Calculations on Ga_{Mg} in ZrMg₂O₄ (space group I4₁/amd) (substituted fraction x = 1/8) with LDA yield a computed width of the largest electronic gap close to EF of 3.830 eV and a computed gap between the highest occupied and lowest unoccupied levels of 0.000 eV.
With SCAN+rVV10, we obtain for neutral Al_{Hf} in AlFeCrHf (space group F4̄3m) (supercell of 32 atoms) (remark: doubtful) a cell spin magnetic moment of 23 μ_B and a largest on-site spin moment of 3.485 μ_B.
With r²SCAN, we obtain for neutral Nᵢ in ordered Ta₀.₅Nb₀.₅C (space group P6̄m2) (supercell of 32 atoms) a maximum atomic displacement in the host lattice of 0.172 Å.
Calculations on the (100) surface of HfTaAu (space group P4/nmm) (10.3 Å film) with r2SCAN+SOC yield a computed bandgap energy of 0.00 eV.
Calculations on Cs₆TeSO₈F₂ (space group F4̄3m) with vdW-DF3-opt1 yield a conduction-band effective mass of 0.80 m_e.
Calculations on PtRbO₆I (space group P312) with HSE yield a mean atomic volume of 16.5 Å^3/atom.
Calculations on neutral V_{S} (site 1 of 2) in Y₈C₃NS₄ (space group R3̄m) (supercell of 32 atoms) with GGA-PBEsol yield an average DOS within approximately ±0.4 eV of the Fermi level of 0.234 states/eV per atom.
With SevenNet-0 (machine-learned potential), we obtain for NiHf₂Si₂ (space group C2/m) (remark: without LO-TO splitting) an ω_max(Γ) of 399 1/cm.